Simulation summary

CaSr₂Te₃ in P3̄m1, No. 164 / PBEsol / C13: 26.63 GPa / C33: 58.95 GPa / C44: 31.06 GPa / isotropic Poisson ratio (VRH): 0.245 / longitudinal sound speed in the polycrystalline material: 3.752 km s⁻¹ / polycrystalline shear wave velocity: 2.181 km s⁻¹
Cu₃AgRh₂ in P4/mmm, No. 123 / PBEsol / C13: 173.2 GPa / C33: 197.9 GPa / C44: 98.96 GPa / highest spin magnetic moment among all atomic sites: 0.318 μ_B / direction-averaged ωp: 5.518 eV / ħω_p,ab: 6.021 eV